DFT results

rhombohedral Ga5AlN6 (R3) by r2SCAN → a 5.497 Å, cell length c 15.48 Å, crystallographic density Dx 5.651 g/cm3, average nearest-neighbor distance ⟨dNN⟩ 1.923 Å
orthorhombic RuV3O8 (Pmmm) by r2SCAN (remark: doubtful) → magnetic moment per atom 0.11 μB per atom
orthorhombic Sn2PbSi (Pmm2), biaxially strained by +1.5% in the (001) plane, cell otherwise fixed by PBE (remark: doubtful) → N(E) within ~0.2 eV of EF 0.151 states/eV per atom
orthorhombic Ga3AlN2As2 (Cmm2), biaxially strained by +2% in the (001) plane, cell otherwise fixed by PBEsol → average nearest-neighbor distance ⟨dNN⟩ 2.129 Å, shortest N nearest-neighbour distance 1.982 Å, longest N–X distance (X = first-shell neighbor) 2.106 Å
tetragonal ZrGeSi2O8 (I-4), (001) plane strained biaxially by -0.75% by PBEsol → mean atomic volume 9.4 Å3/atom
monoclinic BiNbI8 (C2/m) by PBE+D3(BJ) → theoretical band-gap energy 0.24 eV
CuAu-ordered copper indium sulfide by r2SCAN → lowest optical-branch frequency at the BZ center (negative for an imaginary mode) 66.39 cm-1
rock salt holmium arsenide, (110) plane strained biaxially by +1.5% by revTPSS (remark: not the ground state; doubtful) → N(E) within ~0.2 eV of EF 0.488 states/eV per atom, spin polarisation in the vicinity of the Fermi level -64.73 %
orthorhombic Al5NP4 (Imm2), ε_[010] = +1.6%, uniaxial by PBE → average electron effective mass 0.45 m0
trigonal MgCdZnS3 (P3m1) by SevenNet-l3i5 (machine-learned potential) → B0 58 GPa
niningerite (magnesium sulphide) by PBEsol → ε(0) 14.8 [experiment: static permittivity = 11 (rock salt)]
Co3Pt2Pd2 (I4/mmm) by PBE → mean atomic volume 13.6 Å3/atom